{"formula": "YPtAg2(100) surface", "sg": "I4/mmm, tetragonal", "case": "8.0 Å thin film", "xc": "N12", "work function [eV]": 3.5}